First-principles data

We ran GGA-PBEsol on diffusion of the pair of substitutional Si and a vacancy on Ti sites in bulk rock-salt TiN (remark: not checked against measurements) and found that its migration barrier is 3.97 eV.
When Va_Hf in AlHf (space group Cmcm, orthorhombic) is calculated with GGA-PBEsol (remark: the same calculation in r2SCAN missed its lab check on diffusion in compounds; a lower path may exist), the migration barrier (along b) is 1.98 eV and the activation energy of diffusion, formation plus migration (along b, stoichiometric crystal at 300 °C) is 4.85 eV.
We ran optB86b-vdW on r2SCAN geometries on Zn_i diffusion in Si3Ti5 (space group P63/mcm, hexagonal) (remark: not checked against measurements) and found that its migration barrier (along [001]) is 1.00 eV, its upper bound on the migration barrier (in all three dimensions) is 3.79 eV and its solution energy at the highest saddle (against bulk Zn) is 2.11 eV.
When aluminum diffusion by exchange with a vacancy in B2Zr (space group P6/mmm, hexagonal) (substitutional on the Zr site, paired with V_Zr) is calculated with HSE06 on r2SCAN geometries (remark: not checked against measurements; a hybrid on so coarse a k-mesh is unreliable in a metal; activation energies built on it missed their lab check), the migration barrier (within the (001) plane) is 5.03 eV.
We ran GGA-PBEsol on diffusion of the Co self-interstitial along the coincidence interface of B20 CoSi(001) with bcc Ta(110) (6:15 surface cells in registry, relative rotation 1°, tantalum strained by 2.7% and -3.2%) (remark: the same calculation in r2SCAN missed its lab check; an idealized interface; a path might leave an antisite behind; not relaxed in its magnetic state; the interface was relaxed in a higher electronic state) and found that its migration barrier (along [100]) is 2.76 eV, its migration barrier (along [010]) is 2.86 eV, its migration barrier in the easiest direction minus the bulk's is 1.47 eV and its migration barrier in the easiest direction minus the bulk's, plus the segregation energy is -3.09 eV.
We ran optB86b-vdW on r2SCAN geometries on cobalt diffusion by exchange with a vacancy in CTi (space group Fm-3m, cubic) (substitutional on the Ti site, paired with V_Ti) (remark: not checked against measurements; an upper bound; a lower path may be missing; activation energies built on it missed their lab check) and found that its migration barrier (in all three dimensions) is 5.49 eV and its top of the highest hop in which the guest moves (above the lowest guest-vacancy pair) is 4.42 eV.
When the Si adatom on Si-terminated FeB-type TiSi(110) (top atoms shifted to the lowest form found in the cut's own cell) is calculated with RPBE (remark: the same calculation in r2SCAN missed its lab check on pure metals' adatoms; a lower path may exist; uses lower magnetic states in which it wasn't relaxed; this form of the face wouldn't be stable in equilibrium), the migration barrier (across [001]) is 1.20 eV and the activation energy of diffusion, formation plus migration (across [001], stoichiometric crystal at 300 °C) is 1.62 eV.
We ran GGA-PBEsol on Ge_i diffusion in β-Ga2O3 (space group C2/m, monoclinic) (path: the lowest for long-range travel along one line, charge +2) (remark: not checked against measurements) and found that its migration barrier is 0.66 eV.